Crystal, Symmetry, System, Theory, Remark, Result
the reaction CoH(PF3)4* → Co(PF3)4* + H* on Si-terminated CoSi2(111) precovered with 6.1 Co per nm², -, 1.49 nm² cell, RPBE//rev-vdW-DF2, "the barrier may be far too high, as the path may not begin at the reactant's lowest pose; the program warned about an electronic state; only an estimate, as no saddle converged; it binds differently on the clean surface", "transition-state energy relative to that on the clean surface, both referenced to the gas phase 0.02 eV"
amorphous TiSi2O6, -, "reaction Si-O + NH3 → Si-NH2 + H-O of one molecule with one Si-O bond, at one 1.6 Å bond picked as typical, with the attacked Si bonded to 4 O, and the leaving O to 1 Si and 2 Ti at angles of 100° and 151° to the bond", transition-state theory on r²SCAN+rVV10, "not checked against measurements; a learned potential made the glass; other bonds change too; may be several orders of magnitude too high; the search is unsure in glasses with a metal; includes the molecule's move from another atom, where it may react more easily; the attacked bond doesn't fully break; no tunnelling or back reaction", intrinsic rate constant at 25 °C with the molecule in place at the bond (log10 of the value in s⁻¹) -20.6
product complex of the gas-phase ligand exchange In(CH3)3 + Al(N(CH3)2)3 → In(N(CH3)2)(CH3)2 + Al(N(CH3)2)2(CH3), -, spin multiplicity 1, ωB97X-D3(BJ), -, relative entropy at 298 K and 1 bar (vs. separated reactants) -219.0 J/(mol K); length of the additional In-N bond between the two reactants 2.23 Å; In-N Mayer bond order (extra bond between the reactants) 0.37; net Hirshfeld charge on the first reactant moiety -0.07 e
perovskite BaZrO3 with 1 Zn for Zr and 2 Nb for Zr in 8 formula units, -, "lowest arrangement found, stress-free, space group P4/m, pseudocubic axes a ≤ b ≤ c, single domain at 0 K and fixed strain", DFT (LDA), the same calculation in r2SCAN+rVV10 missed its lab check, Tr(ε_static)/3 63.5; ε_s along a 56.9; b-axis static k value 66.8; c-axis static κ 66.8
cyclo[CH(SiI)CHCHCHCH]* → Cp(ads) + SiI* on the Si-terminated (110) surface of Mo5Si3, -, -, rev-vdW-DF2, "the barrier may be far too high, as the path may not begin at the reactant's lowest pose", "d_TS(Si-C), breaking bond 2.78 Å; magnitude of the imaginary frequency at the transition state in the rigid-slab approximation 125 cm-1; net Bader charge of the adsorbate at the transition state -1.12 e; ZPE difference between transition state and initial state -0.04 eV"
interstitial H near the Si3N4/GaN(1-100) interface, -, "5.8 Å into the GaN from interface 2, bonded to 1 Ga + 1 N at charge +1, bonded to 3 Ga at charge -1", DFT (r2SCAN), one site in one model; shallow levels aren't counted, equilibrium charge state with E_F = E_VBM of GaN 1 e; stable charge state at the CBM of GaN -1 e
H interstitial near the HfO2–Ge(001) interface, -, "0.4 Å into the Ge from interface 2, the lower (001) face of Ge against HfO2, bonded to 1 O at charge +1, bonded to 1 O at charge -1", DFT (r2SCAN), "one site in one model; includes a wider rearrangement of the stack; its rebonding leaves an atom further out short of a bond; the H stays a proton, with its electrons on the stack's own atoms; its depth differs with its charge; the same calculation in HSE06 missed its lab check", defect effective U parameter centered on charge state 0 -3.18 eV
isolated Sb adatom at a close-packed step edge of Pt(100), -, -, transition-state theory on r²SCAN+rVV10, this method missed its lab check on barriers; the program warned about an electronic state, on-terrace surface-diffusion hopping rate per path at 25 °C 9.1e-09 s⁻¹; on-terrace surface-diffusion hopping rate per path at 100 °C 0.00012 s⁻¹; on-terrace surface-diffusion hopping rate per path at 250 °C 5.7 s⁻¹; on-terrace surface-diffusion hopping rate per path at 400 °C 2200 s⁻¹
cubic ZnTe (zinc telluride), "F-43m, no. 216", "Sn_Zn, overall spin moment 1 μB when the defect charge is +1, 0 μB when it is 0", HISS, "such barriers missed their lab check, and real ones can be far lower", "electron capture barrier E_b (classical, CCD, initial charge state q = +1) 0.98 eV; Marcus activation energy for electron capture by the defect in charge state +1 1.01 eV; height of the crossing point above the initial-state minimum in the configuration coordinate diagram, hole capture at q = 0 1.09 eV; E_b (Marcus), hole capture, q = 0 0.74 eV"
van der Waals heterostructure of monolayer GaS on polar monolayer Ga2Te3 (α-In2Se3 structure), -, "(2×2)/(√3×√3)R30° supercell, polar layer strained to match, polarization pointing away from GaS on its octahedral side", optB86b-vdW, not checked against measurements, CBO (GaS CBM minus polar-layer CBM) 1.161 eV; GaS CB edge vs. vacuum below the polar layer -3.219 eV
"aminated m-HfO2(001) surface with bridging NH2 and bridging OH coverages of 3.8 and 3.8 nm⁻², respectively", -, "O atom (in OH; bonded to H, and to 2 Hf of the surface) of reacted H2O (split into OH (on Hf) and H (on N)), 0.95 nm⁻² coverage", r²SCAN on r²SCAN+rVV10 geometries, "the surface is metastable, as it has a lower form; other products may be lower", "ground-state Bader charge of O -1.29 e; final-state partial charge on O from Bader analysis, including the charge of the core hole -0.79 e; screening electrons gained by the adsorbate with the core hole (Bader count, which overstates charge transfer) 0.31"
Si self-diffusion along the Σ11 (113)[1-10] symmetric tilt grain boundary in diamond-cubic Si, -, charge 0, DD-PBE0, not checked against measurements, Si self-interstitial migration energy along [1-10] 0.37 eV; Si self-interstitial migration energy along [33-2] 0.42 eV
ligand-exchange pathway from Al(CH3)2Cl + SiCl(CH3)3 to Al(CH3)Cl2 + Si(CH3)4 in the gas phase, -, -, PW6B95-D3(BJ)//ωB97X-D3(BJ), not checked against measurements, enthalpy barrier at 298 K with respect to the free reactants on the singlet potential energy surface 72.6 kJ/mol
scission of Zr(CH3)Cl3* into ZrCl3* and CH3* on Al-terminated ZrAl3 (110) in the D0₂₃ (ZrAl3-type) structure, -, -, RPBE//rev-vdW-DF2, the saddle has no imaginary mode on a rigid slab, activation energy from the adsorbed reactant 0.51 eV
β-Si3N4(0001) with 6.0 NH2 and 6.0 NH per nm², -, "reaction Al-N-H* + BCl3 → Al-N-BCl2* + HCl (next cycle's ligand exchange; following N-H* + AlMe3 → N-AlMe2* + CH4 and then N-AlMe2* + NH3 → N-AlMe(NH2)* + CH4 and then N-AlMe(NH2)* + NH3 → N-Al(NH2)2* + CH4; the grafted Al is bonded to one N and two NH2 of the surface), 1.50 nm² cell", transition-state theory on rev-vdW-DF2//r²SCAN+rVV10, r2SCAN+rVV10 missed its lab check on barriers; the products lie above the transition state, log10(k_f/s⁻¹) at 100 °C starting from the adsorbed pre-reaction complex 3.2; log10(k_f/s⁻¹) at 200 °C starting from the adsorbed pre-reaction complex 5.3; log10(k_f/s⁻¹) at 300 °C starting from the adsorbed pre-reaction complex 6.6; log10(k_f/s⁻¹) at 400 °C starting from the adsorbed pre-reaction complex 7.5
vacant Si site near the boundary between Si3N4 and a Si(001) substrate, -, "5.4 Å into the Si from interface 1, at a site bonded to 4 Si", hybrid DFT (HSE06), one site in one model, "net spin moment, q = 0 0.00 Bohr magnetons; shortest Si–Si internuclear distance across the vacancy with defect charge q = 0 2.72 Å"